Relaxed structures from a DFT study of Ta on Si's site at the C core of the basal 30° Shockley partial in SiC (P63mc)

They can include metastable forms and reference structures, such as a clean host or a free molecule. Learned potentials proposed many of the starting structures, and made any amorphous part.

The defect in the dipole's cell (C448Si447Ta, charge -1), relaxed in r2SCAN:
896
Lattice="19.1785 -20.1684 -0.681 18.2296 20.1684 0.7312 0 0 12.3107" pbc="T T T"
Si 11.777 0.268 0.043
C 19.056 -2.834 0.147
Si 20.819 -2.2 0.125
C 10.141 -0.453 0.121
C 15.387 -0.329 0.062
C 17.264 -17.957 0.197
Si 20.829 -17.331 0.205
C 20.899 -5.354 0.237
Si 19.106 -4.729 0.221
C 13.733 -2.854 0.246
C 24.434 -2.801 0.181
Si 15.482 -2.217 0.172
Si 26.208 -2.138 0.195
C 15.549 -15.435 0.287
C 20.882 -15.44 0.256
Si 19.11 -14.808 0.264
C 19.139 -12.913 0.292
C 24.499 -12.923 0.321
Si 15.584 -12.287 0.323
Si 20.924 -12.29 0.295
C 15.592 -10.403 0.32
C 20.932 -10.398 0.303
Si 17.368 -9.771 0.299
Si 22.714 -9.763 0.326
C 12.034 -7.891 0.347
C 17.361 -7.878 0.279
C 22.707 -7.861 0.318
Si 15.58 -7.257 0.29
Si 20.919 -7.244 0.281
C 15.56 -5.373 0.258
Si 13.776 -4.744 0.294
Si 24.474 -4.697 0.276
C 13.805 -12.904 0.362
C 10.258 -10.391 0.422
C 26.288 -10.402 0.39
Si 12.037 -9.771 0.37
Si 10.256 -7.275 0.406
Si 26.285 -7.212 0.394
C 10.254 -5.407 0.408
C 26.281 -5.3 0.359
Si 10.215 -2.255 0.36
Si 28.071 -9.768 0.457
C 28.067 -7.855 0.481
Si 8.483 -4.784 0.506
Si 29.894 -4.699 0.546
C 31.671 -5.35 0.6
C 8.479 -2.926 0.572
C 29.938 -2.802 0.605
C 3.21 -2.846 0.676
Si 4.99 -2.219 0.665
Si 31.751 -2.192 0.693
C 5.034 -0.324 0.786
C 31.876 -0.297 0.84
Si 8.622 0.245 0.755
Si 3.303 0.313 0.798
Si 35.414 0.321 0.844
Si 30.14 0.344 0.912
C 3.415 2.205 0.888
C 8.822 2.142 1.037
C 30.2 2.242 1.026
Si 7.041 2.795 0.967
Si 33.736 2.845 0.964
C 7.081 4.695 1.013
Si 5.299 5.341 0.977
Si 7.111 7.861 1.05
Si 28.479 2.972 1.141
Si 10.703 5.31 1.145
Si 32.015 5.375 1.069
C 10.694 7.223 1.138
C 28.49 4.827 1.162
Si 26.71 5.421 1.239
C 26.709 7.298 1.23
Si 12.475 7.857 1.212
Si 28.488 7.906 1.17
C 12.466 9.758 1.22
Si 24.927 10.401 1.225
C 24.928 12.281 1.22
C 25 2.252 1.313
C 12.501 4.688 1.265
C 23.184 4.753 1.319
Si 16.079 5.349 1.326
Si 21.406 5.373 1.34
C 16.054 7.247 1.284
C 21.385 7.265 1.308
Si 17.829 7.876 1.304
Si 23.155 7.897 1.283
C 17.818 9.765 1.294
C 23.15 9.776 1.266
Si 14.25 10.391 1.264
Si 19.597 10.399 1.293
C 14.253 12.292 1.285
C 19.602 12.291 1.302
Si 12.472 12.923 1.251
Si 17.827 12.915 1.312
Si 23.158 12.909 1.271
C 17.849 14.804 1.344
C 23.171 14.788 1.306
Si 16.079 15.438 1.343
Si 21.408 15.431 1.343
Si 25.075 0.352 1.434
C 14.347 2.191 1.417
C 19.711 2.216 1.422
Si 12.525 2.782 1.352
Si 17.921 2.836 1.42
Si 23.226 2.865 1.368
C 17.869 4.726 1.355
C 16.126 17.333 1.405
Si 17.917 17.963 1.425
C 23.346 -0.298 1.521
Si 19.808 0.32 1.524
C 17.991 19.859 1.506
C 18.062 -0.322 1.558
Si 14.453 0.293 1.583
C 19.923 -17.958 1.73
Si 18.161 -17.328 1.745
C 16.395 -2.846 1.711
C 21.734 -2.824 1.687
Si 18.15 -2.21 1.671
Si 23.502 -2.182 1.684
C 12.687 -0.349 1.667
C 18.211 -15.439 1.797
Si 16.444 -14.805 1.825
Si 21.788 -14.814 1.806
C 21.816 -12.914 1.833
Si 18.25 -12.289 1.835
C 18.26 -10.402 1.838
Si 20.039 -9.768 1.838
C 14.696 -7.883 1.839
C 20.031 -7.872 1.822
Si 18.247 -7.252 1.811
C 18.227 -5.365 1.771
C 23.583 -5.335 1.817
Si 16.44 -4.738 1.778
Si 21.783 -4.719 1.77
C 27.206 -2.722 1.815
Si 12.824 -2.228 1.785
C 16.469 -12.913 1.853
Si 12.923 -12.274 1.911
Si 23.605 -12.294 1.857
C 12.928 -10.399 1.901
C 23.609 -10.396 1.873
Si 14.703 -9.771 1.862
Si 25.394 -9.76 1.919
C 25.388 -7.848 1.923
Si 12.915 -7.264 1.873
Si 23.598 -7.231 1.861
C 12.899 -5.384 1.852
Si 11.118 -4.753 1.933
Si 27.191 -4.655 1.904
C 11.074 -2.852 1.941
Si 9.365 -9.772 1.969
C 9.363 -7.898 1.952
Si 7.588 -7.276 2.021
Si 28.965 -7.224 2.037
C 7.593 -5.407 2.049
C 28.975 -5.318 2.053
Si 5.836 -4.749 2.111
Si 7.647 -2.248 2.142
Si 29.05 -2.16 2.145
Si 32.579 -4.722 2.163
C 5.861 -2.858 2.179
C 32.628 -2.825 2.231
Si 2.341 -2.208 2.227
Si 34.427 -2.201 2.271
C 7.743 -0.356 2.3
C 2.4 -0.313 2.314
Si 0.654 0.319 2.329
Si 5.984 0.289 2.325
Si 27.635 0.55 2.347
C 34.513 -0.306 2.371
Si 32.757 0.329 2.406
Si 4.334 2.823 2.448
C 29.272 -0.294 2.456
C 6.106 2.182 2.471
C 32.841 2.219 2.499
C 4.387 4.717 2.499
Si 9.772 2.729 2.645
Si 31.09 2.861 2.567
C 9.792 4.653 2.646
C 31.123 4.75 2.614
Si 8 5.31 2.575
C 8.008 7.225 2.595
C 27.62 2.369 2.704
Si 29.369 5.419 2.693
C 29.376 7.295 2.7
Si 9.794 7.852 2.664
C 9.787 9.759 2.686
Si 11.57 10.394 2.75
Si 25.852 2.918 2.823
C 25.828 4.791 2.796
Si 13.398 5.329 2.802
Si 24.055 5.397 2.843
C 13.378 7.234 2.765
C 18.723 7.256 2.849
C 24.044 7.281 2.819
Si 15.156 7.866 2.812
Si 20.495 7.884 2.845
Si 25.818 7.905 2.775
C 15.145 9.76 2.809
C 20.486 9.77 2.83
C 25.816 9.777 2.756
Si 16.926 10.394 2.831
Si 22.262 10.402 2.81
C 11.569 12.302 2.776
C 16.931 12.291 2.845
C 22.266 12.289 2.813
Si 15.152 12.915 2.834
Si 20.495 12.915 2.842
C 11.605 2.135 2.892
C 22.361 2.23 2.926
Si 15.244 2.822 2.941
Si 20.581 2.847 2.946
C 15.196 4.715 2.866
C 20.531 4.736 2.89
Si 18.748 5.361 2.886
C 15.176 14.808 2.866
C 20.513 14.8 2.876
Si 18.747 15.435 2.893
C 26.055 -0.248 2.988
Si 22.45 0.335 3.04
C 17.046 2.207 2.968
C 18.787 17.329 2.954
C 15.42 -0.335 3.111
C 20.707 -0.312 3.081
Si 17.159 0.309 3.075
C 19.057 -2.836 3.224
Si 15.497 -2.223 3.238
Si 20.818 -2.2 3.203
C 17.263 -17.956 3.275
Si 20.829 -17.333 3.283
C 20.883 -15.441 3.334
Si 19.11 -14.809 3.342
C 15.568 -5.379 3.333
C 20.899 -5.355 3.315
Si 19.107 -4.73 3.298
C 13.753 -2.872 3.307
C 24.449 -2.788 3.258
Si 26.236 -2.118 3.279
Si 11.787 0.243 3.259
C 15.55 -15.434 3.364
C 13.805 -12.905 3.439
C 19.139 -12.913 3.37
C 24.499 -12.923 3.399
Si 15.584 -12.288 3.399
Si 20.924 -12.29 3.372
C 15.593 -10.405 3.395
C 20.932 -10.399 3.381
Si 12.037 -9.775 3.446
Si 17.369 -9.772 3.376
Si 22.714 -9.764 3.404
C 12.034 -7.897 3.423
C 17.364 -7.881 3.355
C 22.706 -7.863 3.396
Si 15.584 -7.262 3.368
Si 20.919 -7.245 3.36
C 26.283 -5.299 3.435
Si 13.786 -4.759 3.366
Si 24.48 -4.69 3.354
C 10.257 -10.392 3.499
C 26.288 -10.403 3.468
Si 28.071 -9.767 3.534
Si 10.252 -7.288 3.476
Si 26.285 -7.212 3.471
C 10.247 -5.424 3.479
C 28.067 -7.854 3.558
Si 8.477 -4.79 3.584
Si 29.892 -4.7 3.628
Si 10.231 -2.319 3.579
C 31.671 -5.35 3.678
C 8.471 -2.92 3.656
C 3.21 -2.845 3.75
C 29.934 -2.803 3.695
Si 4.99 -2.22 3.737
Si 31.745 -2.188 3.778
C 5.05 -0.326 3.832
C 31.856 -0.294 3.936
Si 3.309 0.311 3.859
Si 8.578 0.258 3.89
Si 35.413 0.321 3.922
Si 30.099 0.352 4.007
C 3.416 2.203 3.966
Si 7.032 2.799 4.047
Si 33.735 2.846 4.042
C 8.81 2.139 4.118
C 30.203 2.24 4.11
C 7.08 4.695 4.091
Si 5.298 5.341 4.054
Si 32.016 5.375 4.146
Si 7.112 7.859 4.127
C 10.215 -0.511 4.154
Si 28.473 2.928 4.228
C 28.485 4.802 4.243
Si 10.702 5.295 4.21
C 10.693 7.214 4.211
Si 28.487 7.906 4.247
C 12.508 4.689 4.331
Si 26.712 5.415 4.317
C 26.709 7.294 4.307
Si 12.475 7.853 4.288
C 12.465 9.756 4.297
C 23.149 9.775 4.343
Si 14.249 10.39 4.342
Si 24.926 10.399 4.303
C 24.927 12.278 4.299
Si 12.472 12.923 4.329
Si 23.158 12.909 4.347
C 25 2.261 4.388
Si 12.54 2.79 4.417
Si 23.226 2.866 4.443
C 17.87 4.726 4.432
C 23.183 4.753 4.397
Si 16.081 5.349 4.402
Si 21.406 5.373 4.417
C 16.055 7.247 4.362
C 21.385 7.264 4.386
Si 17.83 7.876 4.382
Si 23.154 7.896 4.36
C 17.819 9.765 4.371
Si 19.597 10.399 4.371
C 14.252 12.291 4.363
C 19.602 12.291 4.38
Si 17.827 12.915 4.389
C 17.849 14.804 4.422
C 23.171 14.791 4.379
Si 16.079 15.437 4.421
Si 21.407 15.431 4.419
Si 25.114 0.37 4.495
C 14.366 2.19 4.485
C 19.714 2.216 4.5
Si 17.924 2.836 4.496
C 16.126 17.333 4.483
Si 17.915 17.963 4.502
C 18.064 -0.321 4.636
C 23.366 -0.289 4.582
Si 14.547 0.292 4.636
Si 19.809 0.32 4.603
C 17.988 19.859 4.584
Si 18.153 -2.21 4.748
C 12.855 -0.373 4.708
C 19.924 -17.959 4.808
Si 18.162 -17.329 4.823
C 18.229 -5.367 4.849
Si 21.785 -4.717 4.847
C 16.399 -2.848 4.787
C 21.737 -2.821 4.762
Si 23.507 -2.174 4.757
C 18.212 -15.439 4.876
Si 16.444 -14.806 4.903
Si 21.788 -14.813 4.884
C 16.469 -12.913 4.931
C 21.816 -12.914 4.911
Si 18.25 -12.29 4.913
Si 23.606 -12.296 4.936
C 18.26 -10.403 4.916
Si 14.708 -9.779 4.94
Si 20.039 -9.769 4.916
C 14.709 -7.898 4.916
C 20.032 -7.873 4.9
Si 18.249 -7.254 4.889
Si 23.598 -7.231 4.937
C 12.933 -5.427 4.927
C 23.584 -5.335 4.892
Si 16.443 -4.74 4.856
C 27.197 -2.732 4.897
Si 12.88 -2.268 4.852
Si 12.924 -12.275 4.988
C 12.93 -10.4 4.978
C 23.61 -10.397 4.951
Si 9.364 -9.775 5.047
Si 25.394 -9.761 4.996
C 9.362 -7.902 5.029
C 25.389 -7.848 5
Si 12.932 -7.29 4.95
Si 11.157 -4.844 5
Si 27.188 -4.658 4.983
C 11.174 -3.017 4.993
Si 7.588 -7.279 5.099
Si 28.965 -7.226 5.115
C 7.589 -5.41 5.126
C 28.972 -5.322 5.132
Si 5.829 -4.755 5.189
Si 32.581 -4.724 5.24
Si 7.607 -2.25 5.214
Si 29.021 -2.148 5.224
C 5.841 -2.87 5.256
C 32.633 -2.828 5.307
Si 2.343 -2.209 5.304
Si 34.429 -2.201 5.348
C 7.613 -0.359 5.338
C 2.41 -0.314 5.385
C 34.52 -0.307 5.447
Si 0.658 0.318 5.404
Si 5.923 0.295 5.401
C 29.16 -0.263 5.517
Si 32.769 0.331 5.475
Si 4.331 2.827 5.527
C 6.097 2.185 5.551
C 32.844 2.221 5.576
Si 31.094 2.864 5.641
C 4.386 4.719 5.578
Si 9.803 2.725 5.711
C 9.801 4.648 5.719
C 31.125 4.751 5.691
Si 8.006 5.304 5.651
C 8.01 7.221 5.672
Si 9.795 7.849 5.739
C 27.591 2.372 5.778
Si 29.37 5.421 5.762
C 13.378 7.233 5.84
C 29.377 7.296 5.775
C 9.787 9.757 5.762
C 25.815 9.776 5.834
Si 11.57 10.393 5.827
C 10.259 -0.529 5.916
Si 25.837 2.929 5.898
C 15.198 4.716 5.942
C 25.822 4.797 5.876
Si 13.4 5.329 5.877
Si 24.051 5.4 5.92
C 18.723 7.255 5.927
C 24.042 7.283 5.897
Si 15.156 7.866 5.889
Si 20.495 7.884 5.923
Si 25.817 7.903 5.852
C 15.145 9.76 5.886
C 20.486 9.77 5.908
Si 16.926 10.394 5.908
Si 22.263 10.402 5.887
C 11.569 12.301 5.853
C 16.931 12.29 5.923
C 22.267 12.289 5.89
Si 15.152 12.914 5.912
Si 20.495 12.915 5.919
C 15.176 14.806 5.944
C 25.948 -0.285 6.045
C 11.651 2.15 5.95
C 17.052 2.207 6.045
C 22.364 2.23 6.004
Si 15.251 2.824 6.016
Si 20.583 2.847 6.025
C 20.531 4.736 5.968
Si 18.748 5.36 5.964
C 20.513 14.8 5.953
Si 18.747 15.436 5.971
C 18.788 17.33 6.031
Si 22.461 0.335 6.11
Si 27.589 0.554 6.142
C 15.442 -0.334 6.198
C 20.713 -0.311 6.159
Si 11.896 0.253 6.169
Si 17.172 0.311 6.161
C 19.057 -2.834 6.303
C 24.433 -2.801 6.337
Si 15.509 -2.223 6.32
Si 20.82 -2.199 6.281
C 17.264 -17.957 6.353
Si 20.83 -17.333 6.362
C 15.549 -15.435 6.443
C 20.883 -15.441 6.412
Si 19.111 -14.809 6.42
C 19.139 -12.914 6.448
C 17.367 -7.883 6.434
Si 15.587 -7.265 6.445
Si 20.919 -7.245 6.437
C 15.574 -5.382 6.412
C 20.9 -5.354 6.393
Si 13.794 -4.766 6.445
Si 19.107 -4.729 6.376
Si 24.473 -4.697 6.432
C 13.77 -2.878 6.391
Si 26.208 -2.137 6.351
C 13.805 -12.905 6.518
C 24.503 -12.929 6.476
Si 15.584 -12.29 6.479
Si 20.925 -12.291 6.45
C 15.594 -10.408 6.476
C 20.932 -10.399 6.459
C 26.288 -10.404 6.545
Si 12.038 -9.779 6.525
Si 17.37 -9.774 6.455
Si 22.714 -9.764 6.482
C 12.037 -7.902 6.502
C 22.707 -7.862 6.473
Si 26.285 -7.212 6.55
C 26.281 -5.3 6.515
Si 10.271 -2.34 6.481
C 10.257 -10.394 6.578
Si 28.071 -9.769 6.611
C 28.066 -7.855 6.636
Si 10.252 -7.299 6.558
C 10.251 -5.442 6.553
Si 8.486 -4.791 6.65
Si 29.894 -4.699 6.701
C 8.498 -2.917 6.697
C 31.671 -5.35 6.755
C 3.207 -2.848 6.829
C 29.938 -2.802 6.761
Si 4.986 -2.222 6.817
Si 31.751 -2.192 6.848
Si 8.675 0.207 6.812
C 5.033 -0.328 6.917
Si 3.302 0.311 6.943
C 31.876 -0.297 6.996
Si 35.413 0.321 7
C 3.417 2.203 7.045
Si 30.14 0.344 7.067
Si 7.057 2.773 7.119
Si 33.735 2.845 7.12
Si 5.306 5.332 7.131
C 8.859 2.101 7.183
C 30.2 2.242 7.182
C 7.094 4.679 7.167
Si 32.015 5.374 7.225
Si 7.114 7.857 7.204
Si 28.479 2.972 7.297
C 28.49 4.827 7.317
Si 10.708 5.301 7.283
C 10.694 7.217 7.286
Si 28.487 7.904 7.325
C 12.511 4.694 7.407
Si 26.709 5.421 7.394
C 16.054 7.247 7.44
C 26.708 7.296 7.385
Si 12.476 7.854 7.364
Si 23.154 7.897 7.439
C 12.466 9.756 7.375
C 17.818 9.765 7.449
C 23.15 9.775 7.421
Si 14.25 10.39 7.42
Si 19.597 10.398 7.449
Si 24.927 10.4 7.382
C 14.253 12.291 7.44
C 24.928 12.279 7.378
Si 12.472 12.923 7.407
Si 23.158 12.907 7.426
C 25 2.252 7.469
Si 12.553 2.796 7.489
Si 23.225 2.865 7.524
C 17.869 4.726 7.511
C 23.184 4.752 7.475
Si 16.079 5.349 7.481
Si 21.405 5.372 7.496
C 21.385 7.264 7.464
Si 17.829 7.876 7.46
C 19.602 12.291 7.458
Si 17.827 12.914 7.467
C 17.849 14.804 7.5
C 23.169 14.787 7.459
Si 16.079 15.438 7.499
Si 21.407 15.43 7.497
Si 25.074 0.352 7.59
C 14.371 2.193 7.559
C 19.713 2.216 7.579
Si 17.923 2.836 7.576
C 16.126 17.333 7.561
Si 17.916 17.963 7.58
C 12.799 -0.359 7.737
C 18.066 -0.32 7.721
C 23.345 -0.298 7.678
Si 14.521 0.296 7.7
Si 19.811 0.32 7.684
C 17.99 19.858 7.662
C 21.732 -2.823 7.844
Si 18.153 -2.209 7.83
Si 23.502 -2.182 7.841
C 19.924 -17.959 7.886
Si 18.162 -17.329 7.901
C 18.229 -5.366 7.927
Si 16.443 -4.738 7.936
Si 21.783 -4.718 7.926
C 16.399 -2.846 7.871
Si 12.859 -2.249 7.913
C 18.212 -15.439 7.953
Si 16.444 -14.805 7.981
Si 21.792 -14.817 7.96
C 16.47 -12.914 8.01
C 21.818 -12.917 7.988
Si 18.251 -12.29 7.991
Si 23.607 -12.297 8.012
C 18.26 -10.403 7.994
C 23.61 -10.398 8.028
Si 14.706 -9.776 8.018
Si 20.039 -9.768 7.994
C 14.704 -7.892 7.994
C 20.032 -7.873 7.978
Si 12.925 -7.28 8.028
Si 18.249 -7.253 7.967
Si 23.598 -7.231 8.017
C 12.921 -5.409 8.003
C 23.583 -5.335 7.973
C 11.135 -2.947 8.018
C 27.206 -2.722 7.971
Si 12.923 -12.275 8.067
C 12.929 -10.4 8.058
Si 9.365 -9.773 8.127
Si 25.394 -9.761 8.073
C 9.363 -7.9 8.112
C 25.388 -7.848 8.078
Si 11.144 -4.807 8.057
Si 27.191 -4.655 8.06
Si 7.591 -7.273 8.177
Si 28.965 -7.224 8.192
C 7.598 -5.399 8.202
C 28.975 -5.318 8.209
Si 5.833 -4.756 8.264
Si 32.58 -4.723 8.318
C 5.856 -2.872 8.326
Si 7.64 -2.264 8.265
Si 29.05 -2.16 8.301
C 7.696 -0.406 8.318
C 32.628 -2.825 8.387
Si 2.342 -2.21 8.381
Si 34.427 -2.201 8.427
C 2.405 -0.315 8.465
C 34.513 -0.306 8.527
Si 0.658 0.318 8.483
Si 5.987 0.274 8.454
Si 27.635 0.55 8.503
C 29.272 -0.294 8.612
Si 32.757 0.329 8.561
C 6.124 2.171 8.627
Si 4.344 2.817 8.603
C 32.841 2.219 8.654
Si 31.09 2.861 8.723
C 4.393 4.712 8.655
Si 8.008 5.304 8.727
C 8.01 7.22 8.75
Si 9.832 2.74 8.781
C 9.806 4.659 8.79
C 31.123 4.75 8.77
Si 29.369 5.419 8.849
Si 9.795 7.849 8.816
C 9.788 9.756 8.84
C 27.62 2.369 8.86
C 13.377 7.234 8.92
C 29.376 7.295 8.857
Si 25.818 7.904 8.931
C 25.816 9.776 8.912
Si 11.57 10.392 8.905
C 11.569 12.301 8.931
C 11.664 2.16 9.022
Si 25.852 2.918 8.979
C 15.195 4.715 9.021
C 20.529 4.736 9.046
C 25.828 4.791 8.952
Si 13.398 5.33 8.957
Si 18.746 5.36 9.043
Si 24.055 5.397 8.998
C 18.722 7.255 9.005
C 24.044 7.281 8.975
Si 15.155 7.866 8.968
Si 20.494 7.884 9.001
C 15.145 9.76 8.964
C 20.486 9.769 8.986
Si 16.926 10.394 8.986
Si 22.262 10.402 8.965
C 16.931 12.291 9.001
C 22.266 12.288 8.968
Si 15.152 12.915 8.989
Si 20.495 12.914 8.997
C 15.176 14.807 9.022
C 20.513 14.799 9.031
Si 18.747 15.435 9.049
C 26.055 -0.248 9.144
C 17.046 2.207 9.125
C 22.36 2.23 9.083
Si 15.245 2.823 9.098
Si 20.58 2.847 9.104
C 18.787 17.328 9.108
C 20.704 -0.312 9.242
Si 11.902 0.261 9.247
Si 17.152 0.31 9.239
Si 22.448 0.335 9.198
C 10.371 -0.587 9.323
C 15.406 -0.329 9.277
C 17.264 -17.957 9.43
Si 20.832 -17.334 9.437
C 19.054 -2.834 9.384
C 24.449 -2.788 9.413
Si 15.491 -2.218 9.398
Si 20.816 -2.199 9.362
Si 26.236 -2.118 9.434
C 15.55 -15.435 9.52
C 20.885 -15.443 9.489
Si 19.112 -14.81 9.497
C 19.14 -12.914 9.525
Si 20.925 -12.291 9.527
C 20.932 -10.399 9.537
Si 17.369 -9.772 9.532
C 17.364 -7.88 9.511
Si 15.583 -7.259 9.523
Si 20.919 -7.245 9.515
C 15.565 -5.375 9.49
C 20.898 -5.354 9.472
Si 13.782 -4.752 9.524
Si 19.105 -4.729 9.456
Si 24.48 -4.69 9.509
C 13.743 -2.861 9.466
C 13.806 -12.905 9.595
C 24.5 -12.925 9.554
Si 15.584 -12.288 9.556
C 15.593 -10.405 9.553
C 26.288 -10.403 9.622
Si 12.037 -9.772 9.603
Si 22.714 -9.764 9.559
C 12.035 -7.893 9.58
C 22.706 -7.863 9.551
Si 10.255 -7.278 9.635
Si 26.285 -7.212 9.626
C 10.255 -5.408 9.631
C 26.283 -5.3 9.59
Si 10.288 -2.35 9.596
C 10.257 -10.39 9.657
Si 28.071 -9.768 9.689
C 28.067 -7.855 9.713
Si 8.483 -4.773 9.737
C 31.671 -5.351 9.833
Si 29.893 -4.7 9.784
C 8.487 -2.888 9.798
C 3.212 -2.847 9.903
C 29.934 -2.804 9.851
Si 4.995 -2.226 9.888
Si 31.745 -2.188 9.933
C 5.058 -0.332 9.977
Si 3.316 0.308 10.01
C 31.856 -0.294 10.092
Ta 8.812 0.196 10.093
Si 35.416 0.321 10.077
C 3.421 2.201 10.119
Si 30.099 0.352 10.162
Si 7.044 2.793 10.207
Si 33.736 2.846 10.197
C 7.087 4.693 10.247
Si 5.302 5.339 10.209
C 8.889 2.243 10.307
C 30.203 2.24 10.266
Si 32.017 5.375 10.302
Si 7.113 7.859 10.282
Si 28.473 2.928 10.384
C 28.485 4.803 10.399
Si 10.704 5.302 10.371
C 10.692 7.218 10.365
Si 12.475 7.854 10.444
Si 28.487 7.908 10.403
C 25 2.261 10.543
C 12.506 4.695 10.49
Si 26.712 5.416 10.472
C 16.053 7.246 10.518
C 21.385 7.265 10.541
C 26.71 7.294 10.463
Si 17.828 7.875 10.538
Si 23.154 7.897 10.516
C 12.466 9.756 10.453
C 17.818 9.765 10.527
C 23.15 9.776 10.498
Si 14.249 10.39 10.497
Si 19.597 10.398 10.527
Si 24.928 10.402 10.459
C 14.253 12.291 10.518
C 19.602 12.291 10.536
C 24.929 12.281 10.454
Si 12.472 12.923 10.484
Si 17.827 12.914 10.545
Si 23.158 12.907 10.502
C 23.17 14.785 10.534
C 14.361 2.196 10.644
Si 12.542 2.797 10.577
Si 23.226 2.866 10.599
C 17.867 4.726 10.589
C 23.183 4.754 10.552
Si 16.076 5.348 10.56
Si 21.406 5.373 10.573
C 17.85 14.804 10.578
Si 16.079 15.438 10.576
Si 21.408 15.43 10.574
C 16.127 17.333 10.638
C 23.366 -0.289 10.738
Si 25.114 0.37 10.651
C 19.708 2.215 10.658
Si 17.918 2.835 10.656
Si 17.917 17.963 10.658
C 17.992 19.858 10.74
C 18.048 -0.32 10.801
Si 14.495 0.298 10.804
Si 19.8 0.32 10.763
C 21.737 -2.821 10.918
Si 18.143 -2.209 10.908
Si 23.507 -2.174 10.913
C 12.774 -0.341 10.865
C 19.926 -17.96 10.962
Si 18.163 -17.33 10.978
C 18.212 -15.44 11.03
Si 21.788 -14.813 11.038
Si 18.246 -7.251 11.045
C 18.224 -5.364 11.005
C 23.584 -5.335 11.047
Si 16.436 -4.735 11.014
Si 21.785 -4.717 11.002
C 16.385 -2.841 10.95
Si 12.845 -2.231 11.007
Si 16.444 -14.805 11.059
C 16.469 -12.913 11.087
C 21.816 -12.914 11.066
Si 12.924 -12.273 11.144
Si 18.251 -12.289 11.068
Si 23.606 -12.294 11.09
C 12.929 -10.397 11.135
C 18.259 -10.402 11.071
C 23.61 -10.396 11.105
Si 14.705 -9.773 11.095
Si 20.038 -9.768 11.071
C 14.702 -7.888 11.072
C 20.03 -7.872 11.056
Si 12.924 -7.272 11.106
Si 23.598 -7.231 11.093
C 12.918 -5.402 11.084
Si 27.188 -4.659 11.138
C 11.132 -2.939 11.148
C 27.198 -2.732 11.052
Si 9.367 -9.767 11.204
Si 25.394 -9.76 11.151
C 9.366 -7.889 11.188
C 25.389 -7.847 11.155
Si 11.143 -4.79 11.159
Si 7.59 -7.271 11.253
Si 28.965 -7.226 11.27
C 7.594 -5.4 11.28
C 28.973 -5.322 11.287
Si 5.827 -4.76 11.343
Si 32.581 -4.724 11.395
C 5.834 -2.881 11.409
Si 7.6 -2.269 11.406
Si 29.021 -2.148 11.379
C 32.633 -2.828 11.462
Si 2.348 -2.209 11.46
Si 34.43 -2.202 11.503
C 2.419 -0.314 11.542
C 7.551 -0.432 11.642
C 34.521 -0.307 11.602
Si 0.664 0.317 11.56
Si 5.909 0.286 11.56
Si 32.77 0.331 11.63
C 29.16 -0.263 11.672
C 6.101 2.182 11.703
C 32.845 2.22 11.731
Si 4.332 2.827 11.68
C 4.387 4.72 11.732
Si 31.094 2.864 11.797
C 31.125 4.751 11.846
Si 8.005 5.314 11.812
C 8.008 7.227 11.828
C 27.591 2.373 11.933
Si 9.815 2.774 11.909
C 9.804 4.682 11.893
Si 29.371 5.422 11.917
C 29.377 7.296 11.931
Si 9.794 7.851 11.896
C 9.788 9.758 11.918
C 25.822 4.798 12.031
Si 13.394 5.327 12.04
C 13.375 7.233 12
Si 15.154 7.865 12.046
Si 25.818 7.906 12.007
C 15.144 9.76 12.042
C 25.817 9.779 11.989
Si 11.57 10.393 11.983
Si 22.263 10.403 12.043
C 11.569 12.301 12.009
C 22.267 12.289 12.046
C 11.635 2.173 12.114
Si 25.838 2.929 12.053
C 15.192 4.714 12.102
C 20.531 4.736 12.123
Si 18.748 5.36 12.12
Si 24.052 5.401 12.075
C 18.723 7.255 12.082
C 24.043 7.284 12.052
Si 20.495 7.884 12.078
C 20.486 9.77 12.063
Si 16.926 10.394 12.064
C 16.931 12.29 12.078
Si 15.153 12.915 12.067
Si 20.495 12.915 12.075
C 15.177 14.807 12.099
C 20.514 14.8 12.109
Si 18.748 15.436 12.126
C 25.949 -0.285 12.2
C 17.039 2.207 12.206
C 22.364 2.23 12.159
Si 15.236 2.821 12.18
Si 20.581 2.847 12.18
C 18.79 17.33 12.186
C 20.712 -0.312 12.313
Si 17.139 0.31 12.325
Si 22.46 0.335 12.264
Si 27.589 0.554 12.297
